Computed values

Task: estimate the r²SCAN+rVV10 result for an unsupported (011) nanosheet comprising 8 cationic layers of orthorhombic Pca21-Hf0.5Zr0.5O2 (polar axis c, Hf and Zr in alternate planes, at -3% biaxial strain, bare, faces named by its polarization as cut) (remark: not checked against measurements; the film left that phase as it relaxed, and what it became depends on the search).
Answer: average M–O_3c bond length on the negative polar face 2.12 Å and mean QTAIM charge of O coordinated by 3 cations at the negative-polarization surface -1.31 e

Task: estimate the r²SCAN+rVV10 result for a free-standing cubic (P-43m) ZrO2(111) slab with 5 cation layers (pristine surface, fixed symmetry) (remark: not checked against measurements; keeps its phase only while its symmetry is held).
Answer: average bond length d_avg of O coordinated to 3 metal atoms at the surface with lower E_vac 2.23 Å, mean Bader charge on O atoms coordinated by 3 cations on the lower-vacuum-level face -1.34 e, average bond length d_avg of O coordinated to 4 metal atoms at the surface with lower E_vac 2.20 Å and mean Bader charge on O atoms coordinated by 4 cations on the lower-vacuum-level face -1.35 e

Q: What does r²SCAN+rVV10 give for a slab model of the orthorhombic Pbcn HfO2 (001) surface (free-standing, 6 cation layers) (indexing cell 4.9 Å × 5.7 Å × 5.2 Å, H2O uptake of 2 per 28 Å² per side) (remark: not checked against measurements)?
A: The average bond length of 3-fold coordinated surface O is 2.08 Å, the average Bader charge of surface O_3c is -1.33 e, the mean metal–ligand bond length of surface OH species attached to 1 metal centre is 2.04 Å, the mean QTAIM charge of surface OH with 1 nearest-neighbour cation is -0.67 e, the ⟨M–OH⟩ bond length for surface OH shared by 2 metal centers is 2.12 Å and the average Bader charge of surface OH bonded to 2 cations is -0.68 e.

Q: What does r²SCAN+rVV10 give for a freestanding anatase (I41/amd) TiO2 (001) slab with 6 cation layers (2×2 cell, with 1 × (O replaced by 2 F) on each face per 57 Å² cell) (remark: not checked against measurements)?
A: The average bond length of 3-fold coordinated surface O is 1.95 Å and the average Bader charge of surface O_3c is -1.19 e.